DFT results

Nb₂Ta (010) surface (Cmmm), 20.8 Å thick film
functional: HSE06
calculated bandgap energy: 0.0 eV

Pd₈Ru (I4/mmm)
functional: r²SCAN
remark: doubtful: the cells may be in different spin or electronic states, so their differences needn't come from the stated change
V/N: 15 Å³ per atom